Simulation summary

orthorhombic RhCa$_7$N$_6$ (space group Ibam) was studied in hybrid DFT (HSE06), where its calculated energy gap equals 1.3 eV.

monoclinic C$_4$H$_{14}$CdCl$_4$N$_2$ (space group P2$_1$/c) was studied in hybrid DFT (HSE06), where its calculated energy gap equals 4.9 eV.